Simulation summary

| compound | symmetry | case | method | remark | result |
|---|---|---|---|---|---|
| ZnAuTi4 | P4/mmm | - | rVV10 | - | N(E) within ~0.4 eV of EF 0.817 states/eV per atom |
| ordered Hg0.25Zn0.75Te | Pmn21 | Ag-on-Hg substitution (Ag_Hg), substituted fraction x = 1/4 | r²SCAN+SOC | - | calculated largest gap near EF 0.950 eV; calculated HOMO-LUMO gap 0.000 eV |
| ZrLi2Na2S4 | C2/m | - | HSE06 | - | calculated energy gap 2.27 eV |
| BiSn3Pd12 | P4/mmm | neutral interstitial Pd (Pd_i), 32-atom cell, μi = μi(pure element) | r²SCAN+SOC | doubtful: it includes the strain energy of another functional's geometry | E_form 3.61 eV |
| ordered CuCoCl3I0.5Br0.5 | P1 | - | PBEsol | doubtful | c-axis length 7.954 angstrom |
| NbZrHf2S8 | Pm | two-dimensional crystal, thickness 1 layer | vdW-DF3-opt2 | - | vacuum work function 5.66 eV |
| SrRhZnIn | R3m | Au substituting for Rh, 1 in 8 | r²SCAN+SOC | - | N(E) within ~0.4 eV of EF 0.528 states/eV per atom |
| Ni2CoSe4(001) slab | C2/m | 10.6 Å thick film | HSEsol | - | vacuum work function 5.33 eV |
| ilmenite-type LiNbO3 | R-3 | Er substituting for Nb, 1 in 8 | PBEsol | - | max. atomic spin moment ms 3.142 μ_B |
| CoIr4Ru4(100) slab | I4/mmm | 8.0 Å thick film | vdW-DF-cx | - | magnetization M 0.12 Bohr magnetons per atom |
| W2HfO8 | C2/m | - | rev-vdW-DF2 | doubtful | directionally averaged hole effective mass (harmonic mean) 3.545 m_e |
| MoTiC | R3m | - | PBEsol | without LO-TO splitting | ω_max(Γ) 693 1/cm |
| Ag6Sr2Ba | P6/mmm | neutral Ba on the Sr site (Ba_Sr), 27-atom supercell | r²SCAN+D4 | - | N(E) within ~0.4 eV of EF 0.384 states/eV per atom |
| Rh2B | Pnma | - | PBEsol | - | ΔEf -0.23 eV per atom |
| CuScSrSSe2(110) slab | Cmcm | 11.2 Å thick film | MS-B86bl | - | CBM depth below vacuum 3.23 eV |
| Cu2NiCo | P3m1 | neutral Co vacancy (V_Co), 36-atom cell, μi = μi(pure element) | PBEsol | - | E_form 1.66 eV |
| Ca3Mg4Sc | P4/mmm | (110) surface, 8.0 Å film | r²SCAN | - | specific surface energy 0.73 J m⁻² |
| NiMn3(0001) slab | P63/mmc | 3.9 Å thick film | MEAM (force field) | - | specific surface energy 1.44 J m⁻² |
| VZr3N4 | R-3m | Ti-on-vanadium substitution (Ti_V), substituted fraction x = 1/4 | PBEsol | - | unit cell dimension a 3.159 angstrom; c-axis length 30.58 angstrom; average bond length at the dopant site (6 nearest neighbors) 2.138 angstrom; change in average atomic volume 0.569 % |
| Ag5Au5Ba2 | Pmmm | - | r²SCAN-L | doubtful: it includes the strain energy of another functional's geometry | ΔEf -0.38 eV per atom |
| Ga6Pu | P4/nbm | - | PBEsol | not the ground state | N(E) within ~0.4 eV of EF 1.172 states/eV per atom; spin polarization near EF 74.70 %; max. atomic spin moment ms 4.996 μ_B |
| Rh4VMg3(10-10) slab | R-3m | 5.0 Å thick film | r²SCAN | - | N(E) within ~0.2 eV of EF 0.660 states/eV per atom |
| L10 IrV | - | Co-on-Ir substitution (Co_Ir), substituted fraction x = 1/16 | HSE06 | doubtful: the cells may differ in a second way, such as a distortion that only some of them made, so their differences needn't come from the stated change | N(E) within ~0.4 eV of EF 0.568 states/eV per atom |
| YNiIn2 | Cmcm | Co substituting for Ni, 1 in 8 | HSE06 | - | substitutional energy 1.35 eV |